First-principles data

DFT (r2SCAN) run on AlIn4LiS8 (space group F-43m) finished: total magnetic moment per atom = 0.0 μB/atom
r2SCAN+rVV10 run on CsInGe2Br6 (space group R3) finished: total magnetic moment per atom = 0.0 μB/atom
DFT (r2SCAN) run on Zn7Cu11Pd2 (space group Pmmm) finished: total magnetic moment per atom = 0.0 μB/atom
r2SCAN+rVV10 run on SnMgLi2Te4 (space group Pm) finished: total magnetic moment per atom = 0.0 μB/atom
r2SCAN+U run on CuZn2As2O6 (space group Pbam) finished: total magnetic moment per atom = 0.0 μB/atom
DFT (r2SCAN) run on NaKHF (space group R3m) finished: total magnetic moment per atom = 0.0 μB/atom
DFT (r2SCAN) run on alpha-Rh2As finished: total magnetic moment per atom = 0.0 μB/atom
r2SCAN+rVV10 run on BP (space group P63mc) finished: total magnetic moment per atom = 0.0 μB/atom
DFT (r2SCAN) run on ordered Ca3Al2Sb3.5As0.5 (space group Pm) finished: total magnetic moment per atom = 0.0 μB/atom
DFT (r2SCAN) run on Zr2SnGeTe2 (space group P4/nmm) finished: total magnetic moment per atom = 0.0 μB/atom
r2SCAN+rVV10 run on BiNa3Se3 (space group R3c) finished: total magnetic moment per atom = 0.0 μB/atom
DFT (r2SCAN) run on RuY4S3 (space group Pm-3m) finished: total magnetic moment per atom = 0.0 μB/atom